First-principles data

Task: estimate the DFT-HSE06 result for tetragonal Ta₃Ge in I4̄ (r2SCAN lattice parameters and atomic positions).
Answer: (ρ₀λ)_a, constant mean free path 34.6 ×10⁻¹⁶ Ω m², c-axis ρ₀λ figure of merit in the constant-mean-free-path approximation 47.8 ×10⁻¹⁶ Ω m² and resistivity-mean free path product ρλ in the constant-λ approximation (from the orientationally averaged conductivity) 38.2 ×10⁻¹⁶ Ω m²

Task: estimate the ωB97M-V/SMD//B3LYP-D4 result for the first intermediate in NH₃-induced Ge–O bond rupture in water for a Ge(OH)₃–OGe(OH)₃ cluster representing GeO₂ (3 further explicit waters, etchant at 1 mol/L, associative path; at this point: adduct).
Answer: Ge-O WBO (bond to leaving group) 0.57, IAO charge on the central Ge atom 1.70 e, intrinsic atomic orbital (IAO) charge of the departing oxygen -0.94 e and bond order (Wiberg) of the new Ge–N linkage 0.44

Q: What does ωB97X-D3(BJ) give for gaseous ZrCl3(NEt2) (name: trichloro(diethylamido)zirconium)?
A: The stockholder (Hirshfeld) charge on Zr is 0.61 e, the minimum Hirshfeld atomic charge q(Cl) is -0.22 e, the highest q_Hirshfeld among the Cl atoms is -0.19 e and the Hirshfeld charge of the diethylamido group is 0.01 e.

Task: estimate the CCSD(T)//ωB97X-D3(BJ) result for the gas-phase ion-pair formation e⁻ + B(vinyl)2 → B(vinyl)⁺ + C2H3⁻ + e⁻ (remark: not checked against measurements).
Answer: 0 K thermochemical limit for the reaction 11.79 eV

Q: What does ωB97M-V//ωB97X-D3(BJ) give for the dissociation of gaseous AlOF⁺ into AlO and F⁺ (remark: not checked against measurements)?
A: The D(0 K) is 13.11 eV.

Task: estimate the a collision-limit estimate on ωB97M(2)//PBE0-D3(BJ) result for the gas-phase reaction Co(mmp)2 → Co(mmp) + mmp (mmp: 1-methoxy-2-methyl-2-propoxo) (remark: not checked against measurements; a ground state's spin is unsure).
Answer: log₁₀ of the upper-bound high-pressure-limit rate coefficient in s⁻¹ at 200 °C -28.2, log₁₀ of the upper-bound high-pressure-limit rate coefficient in s⁻¹ at 300 °C -19.6 and log₁₀ of the upper-bound high-pressure-limit rate coefficient in s⁻¹ at 400 °C -13.5

Task: estimate the DFT-HSE06 result for oxygen vacancy (V_O) close to the interface between amorphous Al₂O₃ and amorphous SiO₂ (interface 2, depth 2.1 Å into a-Al₂O₃, 3 aluminum neighbors) (remark: one site in one model; a metastable level; the glass itself may hold the carrier; this method missed its lab check; includes rebonding).
Answer: ε_vert(-1→0) − E_VBM(a-Al₂O₃) 3.24 eV, relaxation energy after the vertical transition from charge -1 to 0 1.93 eV and configuration-coordinate difference ΔQ between the 0 and -1 charge states 8.0 amu^½ Å

Task: estimate the r²SCAN with semicore states result for an O atom (bonded to 3 In and 1 Ga at 1.86 to 2.44 Å) in amorphous In-Ga-Zn oxide (In:Ga:Zn = 5:1:3) (defect-free, quenched sample 2) (remark: such values missed their lab check; a learned potential made the glass; the sign means little, as η is near 1).
Answer: ¹⁷O QCC (C_Q) 3.04 MHz

Task: estimate the HSE06 on r²SCAN geometries result for an O atom (bonded to 2 In and 1 Zn; 3.42 Å from the defect) at interstitial H (charge -1; as H on metal; nearest metals Zn at 1.8 Å, In at 2.0 Å, Ga at 2.8 Å, Ga at 3.1 Å and In at 3.2 Å) in amorphous InGaZnO₄ (a-InGaZnO₄) (remark: such values missed their lab check; a learned potential made the glass; usually not the lowest form at this charge).
Answer: ¹⁷O QCC (C_Q) 3.20 MHz

Q: What does HSE06 on r²SCAN geometries give for the 60° perfect dislocation in cubic zinc telluride in F4̄3m (Burgers vector 1/2⟨110⟩, line along ⟨110⟩, glide plane (111), core structure: glide set, with a 5/7 ring and a single period, dipole array with cores 21 Å apart) (remark: not checked against measurements; the cell has little or no gap, so it may not be converged)?
A: The mean line energy of the Te and Zn cores, including core and elastic contributions is 0.771 eV/Å.

Q: What does binary-encounter-Bethe (BEB) theory on Hartree-Fock orbitals with an ωB97M-V threshold give for gaseous SiCl (name: chlorosilylidyne radical) (remark: not checked against measurements)?
A: The electron ionization (EI) cross-section peak energy is 57 eV.

Q: What does r²SCAN+rVV10//rev-vdW-DF2 give for the reaction Mo(NH2)(OH)* → Mo(H2O)(NH)* on Mo/N-terminated β-Mo2N(001) (remark: this method puts whole depositions too far uphill; the program warned about an electronic state)?
A: The ΔrE for separately adsorbed species is 1.59 eV.

Q: What does DFT-r2SCAN give for a free-standing (001) slab, 0.59 nm thick, of tetragonal niobium monoarsenide in I4₁md (4-atomic-layer slab, asymmetric termination, ordered O adsorption on the Nb-terminated top side at a coverage of 8.3 × 10¹⁴ atoms/cm²)?
A: The vertical distance of oxygen above the slab's uppermost atom is 1.01 Å and the d_min(O_ads–Nb) is 2.01 Å.

Task: estimate the ωB97X-D3(BJ) result for the transition state of the gas-phase reaction Si(CH3)2(N(CH3)2)2 + Si(O)(OSiH3)3 → Si(CH2)(CH3)(N(CH3)2)2 + Si(OH)(OSiH3)3 (doublet path; second reactant: a molecular model of a non-bridging oxygen, which is an Si-O radical; surface modeled: silica).
Answer: C-H distance (breaking bond) 1.15 Å, Mayer bond order of the breaking C–H bond 0.79, length of the developing oxygen–hydrogen bond 1.51 Å and MBO of the forming O–H bond 0.17

Q: What does DFT-PBEsol give for Mg-Ti co-doped wurtzite GaN with 16.7% Mg and 16.7% Ti on the cation sites ((0001)-oriented film at 0% biaxial strain, single Ga₃₂Mg₈Ti₈N₄₈ special quasirandom structure) (remark: not checked against measurements)?
A: The a-axis lattice constant is 3.233 Å and the lattice parameter c is 5.184 Å.

Task: estimate the r²SCAN+rVV10 result for hexafluoroacetylacetone (enol) adsorbed on dried amorphous SiO2, with strained, exposed Si and 1.4 free OH per nm² (coverage 0.69 per nm², intact) (remark: one small patch, and a learned potential made the glass; the surface is metastable, as it has a lower form; at best metastable, as a reacted form is lower in r2SCAN+rVV10).
Answer: substrate deformation energy E_def,sub 0.03 eV, adsorbate deformation energy 0.03 eV, interaction energy of the deformed adsorbate and surface -0.99 eV and nonlocal dispersion contribution to the adsorption energy -0.56 eV